Computed values

Formula, Symmetry, Case, lab value, Method, Remark, Result
LiGa, Fd-3m, -, -, DFT-PBE, -, minimum optical phonon frequency ω_min at the Γ point (imaginary modes negative) 163.9 cm^-1
AuCu3-type In₃Y, No. 221, -, -, DFT-PBE, -, minimum optical phonon frequency ω_min at the Γ point (imaginary modes negative) 90.15 cm^-1
zinc-blende AlAs, No. 216, +4.5% uniaxial deformation along [001], -, DFT-PBEsol, -, minimum optical phonon frequency ω_min at the Γ point (imaginary modes negative) 344.5 cm^-1
Cd₂HgS₃, No. 119, -, -, DFT-PBEsol, -, "minimum optical phonon frequency ω_min at the Γ point (imaginary modes negative) 32.49 cm^-1; lattice thermal conductivity at room temperature, averaged over x, y and z 2.110 W/m·K; phonon thermal conductivity κph in the plane normal to c at room temperature 2.528 W/m·K; mean κ_lat of the monoisotopic crystal at room temperature 2.142 W/m·K"
RuAlN2, P-4m2, -, -, MACE-MPA-0 (machine-learned potential), doubtful: it relaxed to a cell whose proportions differ from the given one's by over 8%, minimum optical phonon frequency ω_min at the Γ point (imaginary modes negative) 82.87 cm^-1
Al₂AsInP₂, No. 119, (001) plane strained biaxially by +3%, -, DFT-PBEsol, -, "minimum optical phonon frequency ω_min at the Γ point (imaginary modes negative) 78.88 cm^-1; lattice thermal conductivity at room temperature, averaged over x, y and z 24.76 W/m·K; phonon thermal conductivity κph in the plane normal to c at room temperature 29.84 W/m·K; mean κ_lat of the monoisotopic crystal at room temperature 24.82 W/m·K"
CN₂Nb₂Ti, No. 187, -, -, SevenNet-0 (machine-learned potential), -, minimum optical phonon frequency ω_min at the Γ point (imaginary modes negative) 117.0 cm^-1
beta-Sn, -, -, "resistivity 9.9 μΩ cm (β, single crystal, in the basal plane, 298 K), resistivity 13.3 μΩ cm (tetragonal, along c, 298 K), electron–phonon coupling constant 0.7", DFT-PBEsol, -, minimum optical phonon frequency ω_min at the Γ point (imaginary modes negative) 43.97 cm^-1; basal-plane resistivity due to electron-phonon scattering at room temperature 8.586 uOhm cm; phonon-induced electrical resistivity in the c direction at room temperature 13.83 uOhm cm; electron-phonon coupling constant λ 0.776; mean free path le of conduction electrons at room temperature 9.145 nm
CaP₆, No. 221, -, -, DFT-PBEsol, -, minimum optical phonon frequency ω_min at the Γ point (imaginary modes negative) -167.9 cm^-1
AlB2-type B₂Mo, -, -, -, DFT-PBEsol, -, minimum optical phonon frequency ω_min at the Γ point (imaginary modes negative) 296.3 cm^-1
CoSiV, No. 216, -, -, PET-OMat-S (machine-learned potential), -, minimum optical phonon frequency ω_min at the Γ point (imaginary modes negative) 296.1 cm^-1
Al₆Ca, No. 221, -, -, DFT-PBEsol, -, minimum optical phonon frequency ω_min at the Γ point (imaginary modes negative) -96.53 cm^-1
Li₂O, No. 225, (001) plane strained biaxially by -3%, -, DFT-PBEsol, -, "minimum optical phonon frequency ω_min at the Γ point (imaginary modes negative) 489.4 cm^-1; lattice thermal conductivity at room temperature, averaged over x, y and z 28.76 W/m·K; phonon thermal conductivity κph in the plane normal to c at room temperature 28.04 W/m·K; lattice thermal conductivity parallel to c (300 K) 30.20 W/m·K; mean κ_lat of the monoisotopic crystal at room temperature 30.00 W/m·K"
NiAs-type CuSn, -, at 6 gigapascals, -, DFT (r2SCAN), -, minimum optical phonon frequency ω_min at the Γ point (imaginary modes negative) 125.4 cm^-1
C₃HfTa₂, No. 164, -, -, PET-OMat-S (machine-learned potential), -, minimum optical phonon frequency ω_min at the Γ point (imaginary modes negative) 101.9 cm^-1
L10 PtZn, P4/mmm, -, -, DFT (LDA), -, minimum optical phonon frequency ω_min at the Γ point (imaginary modes negative) 163.9 cm^-1